DFT-LDA predicts that zinc-blende ZnSe (F-43m) (+3% [111] uniaxial strain, lateral dimensions fixed) has a computed lowest direct bandgap of 0.859 eV. As measured, ZnSe (F-43m) has a band gap of 2.7 eV (p-type).